INT2 for Ta–O bond cleavage in TaO(OH)2-OTaO(OH)2 (Ta2O5 cluster model) by aqueous HF2⁻, 1 further explicit water, etchant at 1 mol/L, a path on which the metal first binds the new group; at this point: with the bond whole and a new group other than water on the metal; ωB97M-V/SMD//B3LYP-D4; Ta-O Wiberg bond order (bond to the leaving group) 1.02; IAO-derived charge of the tantalum center 2.05 e; IAO charge on the leaving O -0.83 e
the first intermediate in the aqueous cleavage of the Ta-O bond of TaO(OH)2-OTaO(OH)2 (a cluster model of Ta2O5) by oxalic acid, 3 further explicit waters, etchant at 1 mol/L, a path on which the metal first binds the new group; at this point: with the bond whole and a new group other than water on the metal; ωB97M-V/SMD//B3LYP-D4; Ta-O Wiberg bond order (bond to the leaving group) 0.83; IAO-derived charge of the tantalum center 2.00 e; IAO charge on the leaving O -0.79 e